Simulation summary

At the HSE06 level, Au5 Nb1 (space group #10) shows a computed bandgap of 0.00 eV.
At the rev-vdW-DF2 level, S5 Se3 (space group #1) shows a computed bandgap of 1.50 eV.
According to PBEsol+DMFT, a nanosheet of Mn1 Ru1 Se2 (space group #115) (1 layer) has a computed bandgap of 0.00 eV.
According to HSE06, Ba5CaMg4 (space group P4/mmm) has a computed bandgap of 0.00 eV.
At the r²SCAN level, a (11-20) film of WMoGe2 (about 10 Å thick, with C for the outermost Ge) shows a computed bandgap of 0.00 eV.
According to HSE06, ordered AlAs<sub>0.5</sub>Sb<sub>0.5</sub> (space group #166) has a computed bandgap of 0.00 eV.
At the HSE06 level, Au7 Pt1 Ti1 (space group #44) shows a computed bandgap of 0.00 eV.
At the HSE06 level, Ge2 Pd2 Y1 (100) (space group #139) (6.3 Å film) shows a computed bandgap of 0.00 eV.